Computed values

| Crystal | System | Theory | Remark | Maximum In recoil energy in the slab [eV] | Maximum Ga recoil energy in the slab [eV] | Maximum Zn recoil energy in the slab [eV] |
|---|---|---|---|---|---|---|
| bare amorphous InGaZnO4 | one impact of a neutral 25 eV Cl atom, incident along the normal, on a line that passes 0.86 Å from O 2.0 Å below the top and 1.02 Å from Zn 2.0 Å below the top, slab at 0 K | r²SCAN molecular dynamics | one trajectory, not a mean; a learned potential made the glass | 1.31 | 1.62 | 9.62 |